First-principles data

Task: estimate the PBEsol on HSE06 geometries result for an interstitial F atom in Ga1 In1 O4 Zn1 (space group P2/m) (Ga and Zn ordered in rows, charge +2, spin 3/2, about Cs symmetry, nucleus: Zn with 5 O at 1.95 to 2.24 Å, 4.98 Å from the atom with the most spin, mean of 2 alike) (remark: the isotropic part lacks core polarization).
Answer: ⁶⁷Zn isotropic hyperfine interaction A_iso -5.71 MHz and ⁶⁷Zn dipolar hyperfine coupling T (A∥ = a_iso + 2T) 1.13 MHz

Task: estimate the DFT-HSE06 result for N on O's site next to a vacancy of Zn in wurtzite ZnO (space group P63mc) (charge +1, spin 1, about C1 symmetry, nucleus: Zn with 3 O at 1.92 to 1.95 Å and 1 N at 2.14 Å, 2.14 Å from the atom with the most spin) (remark: the isotropic part lacks core polarization).
Answer: ⁶⁷Zn isotropic hyperfine interaction A_iso 17.6 MHz and ⁶⁷Zn dipolar hyperfine coupling T (A∥ = a_iso + 2T) 3.08 MHz